Calculated properties

compound; space group; case; functional; d_NN(Zn–P) at q = -1 [Å]; distance of the Zn atom from the lattice site, charge -1 [Å]
ordered Ga₀.₂₅Al₀.₇₅P; #215; point defect Zn_Ga, alloy with an ordered atomic arrangement; HSE06 hybrid DFT; 2.38; 0.01